interstitial H near the interface of SiO2 on 4H-SiC(11-20), 4.3 Å into the amorphous SiO2 from interface 1, bonded to 1 O at charge +1, bonded to 1 Si at charge -1 by r2SCAN meta-GGA (remark: one site in one model; not converged with the cell's size; the same calculation in HSE06 missed its lab check) => (+1/-1) charge transition level above the VBM of 4H-SiC 1.88 eV